Simulation summary

Task: estimate the RPBE result for the (010) CoAuSe4 surface [P21/c, No. 14] (6.0 Å thick) (remark: doubtful: it includes the strain energy of another functional's geometry).
Answer: E_surf 0.2 J m⁻²

Task: estimate the MACE-MPA-0 (machine-learned potential) result for the (010) FeCoB2 surface [Pmc21, No. 26] (7.8 Å thick).
Answer: E_surf 2.9 J m⁻²

Task: estimate the PET-OMat-S (machine-learned potential) result for the (010) Ti2SiGe surface [C2/m, No. 12] (7.3 Å thick).
Answer: E_surf 1.5 J m⁻²

Q: What does PBE+U give for the (010) surface of Na2MnCl4 [Pbam] (18.1 Å film) (remark: doubtful: it includes the strain energy of another functional's geometry)?
A: The E_surf is 0.2 J m⁻².

Q: What does GGA-PBEsol give for the (110) surface of TiMoN [I41md] (7.4 Å film)?
A: The E_surf is 3.0 J m⁻².

Task: estimate the GGA-PBEsol result for the (001) surface of TaB [Fm-3m] (4.6 Å film) (remark: doubtful: it includes the strain energy of another functional's geometry).
Answer: E_surf 2.7 J m⁻²

Q: What does GGA-PBEsol give for the (11-20) Hg4CdSeTe4 surface [R3m, No. 160] (9.1 Å thick)?
A: The E_surf is 0.2 J m⁻².

Q: What does GGA-PBEsol give for the (0001) D019 Ti3Ga surface (20.7 Å thick)?
A: The E_surf is 2.2 J m⁻².

Q: What does PET-OMAD-S+D3(BJ) (machine-learned potential) give for the (11-20) surface of wurtzite CuCl [P63mc] (3.8 Å film)?
A: The E_surf is 0.3 J m⁻².

Q: What does GGA-PBEsol give for the (110) surface of Ni3Sn2Bi2 [C2/m] (11.6 Å film)?
A: The E_surf is 1.0 J m⁻².

Q: What does GGA-PBE give for the (100) CsTlP2S6 surface [Imm2, No. 44] (7.1 Å thick) (remark: doubtful: it includes the strain energy of another functional's geometry)?
A: The E_surf is 0.1 J m⁻².

Task: estimate the DFT-LDA result for the (100) CdSb surface [Pbca, No. 61] (12.8 Å thick).
Answer: E_surf 0.5 J m⁻²

Q: What does PW91 give for the (010) Ga2AlAs3 surface [Imm2, No. 44] (6.1 Å thick) (remark: doubtful: it includes the strain energy of another functional's geometry)?
A: The E_surf is 0.6 J m⁻².

Task: estimate the GGA-PBEsol result for the (11-20) RhCo surface [R-3m, No. 166] (5.2 Å thick).
Answer: E_surf 2.7 J m⁻²

Task: estimate the WC result for the (100) Ga3PAs2 surface [Pmn21, No. 31] (4.0 Å thick) (remark: doubtful: it includes the strain energy of another functional's geometry).
Answer: E_surf 0.6 J m⁻²

Q: What does GGA-PBE give for the (110) CoNiAl2 surface [Pmm2, No. 25] (8.7 Å thick)?
A: The E_surf is 1.3 J m⁻².

Q: What does vdW-DF-C09 give for the (11-20) InGaNSb surface [P3m1, No. 156] (5.8 Å thick) (remark: doubtful: it includes the strain energy of another functional's geometry)?
A: The E_surf is 0.5 J m⁻².

Q: What does rigid-ion Morse (force field) give for the (001) rock-salt CaO surface [Fm-3m, No. 225] (14.2 Å thick)?
A: The E_surf is 0.8 J m⁻².
Experimentally, CaO (Fm-3m) has a mean surface energy of 1.31 J/m² (298 K, surface enthalpy).

Task: estimate the GGA-PBE result for the (100) surface of LaPd2Ge2 [I4/mmm] (8.8 Å film).
Answer: E_surf 1.1 J m⁻²

Q: What does r²SCAN give for the (100) RbKS3 surface [Cmc21, No. 36] (11.0 Å thick)?
A: The E_surf is 0.3 J m⁻².

Q: What does PET-OMat-S (machine-learned potential) give for the (110) zinc-blende InSb surface (9.2 Å thick)?
A: The E_surf is 0.3 J m⁻².

Task: estimate the PET-OMat-S (machine-learned potential) result for the (0001) VGe2 surface [P6222, No. 180] (8.8 Å thick).
Answer: E_surf 1.2 J m⁻²

Q: What does MACE-MPA-0 (machine-learned potential) give for the (100) CuBiOTe surface [P4/nmm, No. 129] (8.1 Å thick)?
A: The E_surf is 0.3 J m⁻².

Q: What does GGA-PBEsol give for the (001) surface of CaWO4 [I41/a] (5.8 Å film) (remark: doubtful: it includes the strain energy of another functional's geometry)?
A: The E_surf is 0.5 J m⁻².

Task: estimate the PET-OMat-S (machine-learned potential) result for the (110) CsCl-type TaW surface (9.2 Å thick).
Answer: E_surf 2.8 J m⁻²

Task: estimate the DFT-LDA result for the (11-20) Zn2SSe surface [P3m1, No. 156] (7.9 Å thick) (remark: doubtful: it includes the strain energy of another functional's geometry).
Answer: E_surf 0.5 J m⁻²

Q: What does revPBE give for the (10-10) NiCu2Al3 surface [P-3m1, No. 164] (14.3 Å thick) (remark: doubtful: it includes the strain energy of another functional's geometry)?
A: The E_surf is 1.1 J m⁻².

Q: What does rev-vdW-DF2 give for the (11-20) surface of Cd2ZnTe3 [P3m1] (9.2 Å film) (remark: doubtful: it includes the strain energy of another functional's geometry)?
A: The E_surf is 0.3 J m⁻².

Task: estimate the r²SCAN result for the (010) TiW7 surface [Cmmm, No. 65] (4.5 Å thick).
Answer: E_surf 3.3 J m⁻²

Task: estimate the DFT-LDA result for the (100) CsAg3S2 surface [C2/m, No. 12] (14.6 Å thick) (remark: doubtful: it includes the strain energy of another functional's geometry).
Answer: E_surf 0.7 J m⁻²

Q: What does GGA-PBEsol give for the (010) surface of In2SbAs [Cm] (20.1 Å film)?
A: The E_surf is 0.5 J m⁻².

Task: estimate the r²SCAN+D3(BJ) result for the (110) fluorite CdF2 surface (3.8 Å thick).
Answer: E_surf 0.7 J m⁻²